We ran r2SCAN on Pd4Pt5In4 in I4/m, tetragonal and found that its shear modulus of elasticity is 46.5 GPa, its Young's modulus is 128 GPa, its Poisson's ratio is 0.38, its crystal density is 14.4 g/cm3, its bulk modulus is 174 GPa and its universal elastic anisotropy index is 0.49.